{"formula": "short-circuited TaC(111)/AlN(0001)/TaC(111) capacitor with a wurtzite film and C-terminated electrodes", "case": "8 cation planes thick, rock-salt TaC strained to fit the film, abrupt single-domain model, at the interface that the polarization points toward", "xc": "r2SCAN+rVV10", "remark": "not checked against measurements", "areal number density of film Al to electrode C contacts [per nm²]": 12.0, "minimum distance between Al in the film and C in the electrode [Å]": 1.99, "average Al(film)–C(electrode) contact distance [Å]": 1.99}